Simulation summary

At the PBEsol level, the Pt_Au defect in Au₂ZnAt₄ (P4̄2m) (1/8 substitution) shows a calculated ε(lowest unoccupied) − ε(highest occupied) of 0.000 eV.
According to r2SCAN, the (112̄0) face of In₄PAs₃ (R3̄m) (d_slab = 4.0 Å) has an E_surf of 0.5 J/m2.
According to r2SCAN+rVV10, the Ni_Zn defect in ZnC (P6₃/mmc) (dopant: Ni, 6.25%) has an electronic density of states near the Fermi level (within about 0.4 eV) of 0.169 states/eV per atom.
At the HSE06 level, Ta substituting for Zr (next to 3 S and 3 Se) in a sheet of Zr2TiS3Se3 (1 in 6) shows a calculated maximum bandgap in the neighbourhood of the Fermi energy of 0.544 eV, a calculated ε(lowest unoccupied) − ε(highest occupied) of 0.000 eV, a net spin magnetisation per cell of 1 μ_B and a largest atomic spin magnetic moment of 0.255 μ_B.
According to r2SCAN, the (010) face of SrCaZnAs₂ (Cmc2₁) (d_slab = 8.2 Å) has an E_surf of 0.8 J/m2.
According to PBEsol, the (010) face of Co₄Pd₃ (Immm) (d_slab = 8.8 Å) has an electronic density of states near the Fermi level (within about 0.2 eV) of 1.121 states/eV per atom, a spin polarization P close to the Fermi level of -61.94 % and a largest atomic spin magnetic moment of 1.988 μ_B.
At the GAM level, the Ta_W defect (10-fold site) in WAl₄ (Cm) (1/6 substitution) shows an electronic density of states near the Fermi level (within about 0.4 eV) of 0.334 states/eV per atom.
According to optB86b-vdW, the (101̄0) face of LaCuGa (P6̄2m) (d_slab = 18.2 Å) has an E_vac − EF of 3.0 eV.
At the revTPSS level, the V_Ir× defect (next to 6 Ca and 3 Sn) in CaIrSn (P31m) (27-atom supercell, elemental reference states) (remark: doubtful: it includes the strain energy of another functional's geometry) shows an energy of formation of 0.2 eV.
According to PET-OMat-S (machine-learned potential), Pt₃Ag₂ (R3̄m) has a volume per atom of 16 Å³/atom.
At the r2SCAN level, Ti₂CuAl₃ (P3m1) shows an electronic density of states near the Fermi level (within about 0.4 eV) of 0.660 states/eV per atom.
At the HSE06 level, LiLuTe₂ (R3̄m) shows a calculated direct gap Eg,dir of 3.175 eV.